Computed values

HfZrZn4 in F-43m, Ga substituting for Zn, 1 in 16 by r²SCAN → lattice parameter along the a axis 7.317 Å, doped-site bond distance d_avg, averaged over the 6 nearest neighbours 2.622 Å, change in average atomic volume 0.185 %
Cd₄Zn₃S₆Se in R3m, #160 by HSE → lattice parameter along the a axis 4.034 Å, c-axis lattice parameter 70.06 Å
HfTa₂Mn₃, (110) surface slab, slab thickness of about 9 Å by GGA-PBEsol → lattice parameter along the a axis 4.313 Å, cell length b 9.195 Å, average nearest-neighbor distance 2.566 Å, z_max − z_min of the atomic positions 6.799 Å
In2Al2PAs3 in Amm2, Ge substituting for As (site 1 of 2), 1 in 12 by r²SCAN → lattice parameter along the a axis 4.087 Å, cell length b 8.273 Å, c-axis lattice parameter 11.78 Å, doped-site bond distance d_avg, averaged over the 4 nearest neighbours 2.534 Å, change in average atomic volume 0.251 %